crystal  symmetry  case  method  remark  result
titanium trialuminide  No. 139  Fe_Al, the lowest of the inequivalent sites, rich limits set by the pure elements or spontaneous vacancies, ignoring other compounds  r2SCAN meta-GGA  not checked against measurements  solution energy of Fe under Ti-rich conditions, relative to bulk Fe 0.50 eV; solution energy of Fe under Al-rich conditions, relative to bulk Fe 1.08 eV
hydrogenated amorphous silicon carbonitride (SiCN:H) with 21% H (modelled as Si46N32C26H28)  -  one CH4 molecule, at one cell's lowest site, centred 2.19 Å from the nearest atom of the undisturbed glass, closest contact H to H 2.01 Å  rev-vdW-DF2 on r²SCAN+rVV10 geometries  not checked against measurements; the glass is a bond-switching model; for the intact gas, which may also react with the glass  gas insertion energy E_ins (w.r.t. the free gas, negative for binding) -0.37 eV
HfN  Fm-3m  O trapped at a vacancy of N, O next to 6 Hf, including the vacancy's formation, O taken from O2 gas, removed N referred to the pure element  r²SCAN+rVV10 on rescaled r²SCAN geometries  not checked against measurements  dissolution energy neglecting zero-point vibrations -0.89 eV; energy of solution corrected for zero-point vibrations using r2SCAN frequencies -0.88 eV
amorphous Ta3N5  -  one H2O molecule, at one cell's lowest site, centred 2.25 Å from the nearest atom of the undisturbed glass, closest contact H to N 1.71 Å  r²SCAN on r²SCAN+rVV10 geometries  not checked against measurements; a learned potential made the glass; for the intact gas, which may also react with the glass  gas insertion energy E_ins (w.r.t. the free gas, negative for binding) -0.19 eV
an extra Cu atom in amorphous HfSiO4  -  charge +1, Fermi level at mid-gap, mean over cells' lowest sites  r²SCAN+rVV10 on r²SCAN geometries  not checked against measurements; a learned potential made the glass  solution energy referenced to bulk Cu 0.58 eV; solution energy relative to a free copper atom -3.55 eV
an extra Ru atom in amorphous SiOCN with 11% H  -  charge +3, Fermi level at mid-gap, mean over cells' lowest sites  DD-PBE0 on r²SCAN geometries  not checked against measurements; the glass is a bond-switching model  solution energy relative to a free ruthenium atom 3.19 eV
low-density a-SiO2  -  one CH4 molecule, at one cell's lowest site, centred 3.45 Å from the nearest atom of the undisturbed glass, closest contact H to O 2.93 Å  PBE0-D3(BJ) on r²SCAN+rVV10 geometries  not checked against measurements; the glass is a bond-switching model  gas insertion energy E_ins (w.r.t. the free gas, negative for binding) -0.36 eV
AlIr  No. 221  O_i, most stable site, O next to 2 Al and 2 Ir, O taken from H2O with release of H2  PBEsol on rescaled r²SCAN geometries  not checked against measurements; the real crystal is probably full of vacancies, unlike this ideal one  dissolution energy neglecting zero-point vibrations 3.48 eV; energy of solution corrected for zero-point vibrations using r2SCAN frequencies 3.29 eV
amorphous Zr2Al2O7 network  -  one H2O molecule, at one cell's lowest site, centred 2.08 Å from the nearest atom of the undisturbed glass, closest contact H to O 1.44 Å  PBE0-D3(BJ) on r²SCAN+rVV10 geometries  not checked against measurements; a learned potential made the glass; for the intact gas, which may also react with the glass  gas insertion energy E_ins (w.r.t. the free gas, negative for binding) -0.88 eV
single interstitial Y atom in a-InGaZnO4  -  charge +3, Fermi level at mid-gap, mean over cells' lowest sites  HSE06 on r²SCAN geometries  not checked against measurements; a learned potential made the glass  solution energy relative to a free yttrium atom -12.90 eV
copper  No. 225  Si_Cu  r2SCAN meta-GGA  not checked against measurements  solution energy of Si relative to bulk Si -0.29 eV
sp²-bonded amorphous BN with a single Zn interstitial  -  charge +1, Fermi level at mid-gap, mean over cells' lowest sites  r2SCAN meta-GGA  not checked against measurements; the glass is a bond-switching model; the glass settled further in some cells  solution energy referenced to bulk Zn 0.96 eV; solution energy relative to a free zinc atom -0.51 eV
nickel monoaluminide  No. 221  Zr_Ni  optB86b-vdW on r²SCAN geometries  not checked against measurements  Zr impurity formation energy, referenced to bulk Zr and bulk Ni 2.81 eV
sp²-bonded amorphous BN with a single Al interstitial  -  charge +3, Fermi level at mid-gap, mean over cells' lowest sites  r²SCAN+rVV10 on r²SCAN geometries  not checked against measurements; the glass is a bond-switching model; the glass settled further in some cells  solution energy referenced to bulk Al 0.62 eV; solution energy relative to a free aluminum atom -3.11 eV
pentatitanium trisilicide  No. 193  Ni_i  PBEsol on r²SCAN geometries  not checked against measurements; a lower electronic state may exist  solution energy of Ni relative to bulk Ni 0.35 eV
single interstitial Ir atom in a-HfSiO4  -  charge +1, Fermi level at mid-gap, mean over cells' lowest sites  PBEsol on r²SCAN geometries  not checked against measurements; a learned potential made the glass  solution energy referenced to bulk Ir 3.61 eV; solution energy relative to a free iridium atom -4.76 eV
single interstitial Li atom in a-Si2N2O  -  charge +1, Fermi level at mid-gap, mean over cells' lowest sites  HSE06 on r²SCAN geometries  not checked against measurements; a learned potential made the glass; the guest binds to a flaw of the glass in some cells  solution energy relative to a free lithium atom -3.16 eV
single interstitial Mg atom in a-MgAl2O4  -  charge +2, Fermi level at mid-gap, mean over cells' lowest sites  r2SCAN meta-GGA  not checked against measurements; a learned potential made the glass  solution energy referenced to bulk Mg -1.76 eV; solution energy relative to a free magnesium atom -3.47 eV
sp²-bonded amorphous BN  -  one He atom, at one cell's lowest site, centred 2.9 Å from the nearest atom of the undisturbed glass, closest contact He to B 2.90 Å  r²SCAN+rVV10  not checked against measurements; the glass is a bond-switching model  gas insertion energy E_ins (w.r.t. the free gas, negative for binding) -0.04 eV; ZPE correction to E_sol 0.02 eV
amorphous Si2N2O network  -  one H2 molecule, at one cell's lowest site, centred 2.7 Å from the nearest atom of the undisturbed glass, closest contact H to N 2.36 Å  r²SCAN on r²SCAN+rVV10 geometries  not checked against measurements; a learned potential made the glass  gas insertion energy E_ins (w.r.t. the free gas, negative for binding) 0.05 eV
amorphous Si4O5N2 network  -  one He atom, at one cell's lowest site, centred 2.94 Å from the nearest atom of the undisturbed glass, closest contact He to O 2.94 Å  r²SCAN on r²SCAN+rVV10 geometries  not checked against measurements; a learned potential made the glass  gas insertion energy E_ins (w.r.t. the free gas, negative for binding) 0.00 eV
organosilicate glass (SiCOH) with one methyl group to three Si (modelled as Si30C10O55H30)  -  one N2 molecule, at one cell's lowest site, centred 2.64 Å from the nearest atom of the undisturbed glass, closest contact N to H 2.83 Å  PBE0-D3(BJ) on r²SCAN+rVV10 geometries  not checked against measurements; the glass is a bond-switching model  gas insertion energy E_ins (w.r.t. the free gas, negative for binding) -0.23 eV
interstitial Ga atom in amorphous SiOC with 9% C and no H  -  charge +1, Fermi level at mid-gap, mean over cells' lowest sites  HSE06 on r²SCAN geometries  not checked against measurements; the glass is a bond-switching model  solution energy relative to a free gallium atom -1.89 eV
zirconium nitride  No. 225  Zn_N, rich limits set by the pure elements or spontaneous vacancies, ignoring other compounds  PBEsol on r²SCAN geometries  not checked against measurements  solution energy of Zn under Zr-rich conditions, relative to bulk Zn 3.23 eV; solution energy of Zn under N-rich conditions, relative to bulk Zn 6.21 eV